We ran r2SCAN meta-GGA on AgGa₃La₂Pt₄ (#115) and found that its unscreened intraband plasma energy is 3.95 eV, its lowest unscreened intraband plasma energy over electric-field directions is 3.59 eV, its first (lowest) plasmon energy is 12.47 eV, its negative of the ratio of the real to the imaginary part of the permittivity at 633 nm is 0.34, its α_s (opaque sample) is 41 % and its daylight transmittance of a 10 nm film is 37 %.

We ran HSE06 hybrid DFT on Ce₃N₈PmPr₄ (#166) (remark: 4f moments left out) and found that its max abs(m) in Ce atomic spheres is 0.84 μB.

When Ag₄Zn (#12) is calculated with r2SCAN meta-GGA, the ⟨q_Bader⟩(Ag) is -0.07 e and the ⟨q_Bader⟩(Zn) is 0.30 e.

We ran r2SCAN meta-GGA on LaO₁₉Ta₇ (#188) and found that its La 5d orbital occupancy per atom is 1.0, its band center ε_5d − E_VBM of occupied La states is -2.83 eV, its La 4f orbital occupancy per atom is 0.2, its band center ε_4f − E_VBM of occupied La states is -1.74 eV, its Ta 5d orbital occupancy per atom is 2.3 and its band center ε_5d − E_VBM of occupied Ta states is -3.75 eV.